DFT results

- zinc-blende ZnSe (F-43m, #216), -2.4% biaxial strain in the (001) plane: DFT-PBEsol longitudinal sound velocity v_l (polycrystalline) 4.472 km/s, aggregate shear-wave velocity V_S 2.271 km/s, θ_D from elastic constants 271.0 K; vs expt.: unstrained ZnSe (F-43m): longitudinal speed of sound = 4.58 km/s, transverse speed of sound = 2.46 km/s, Debye temperature = 273 K